an N dangling bond (backed by two Si) with S in place of the N near the interface of SiO2 on Si3N4 (6.0 Å into the amorphous Si3N4 from interface 2) was studied in r2SCAN (remark: one site in one model; not checked against measurements), where its passivation reaction energy (negative if exothermic) exchanging atoms with orthorhombic S8 and N2 molecules (Fermi level at mid-gap of amorphous Si3N4) equals 0.32 eV.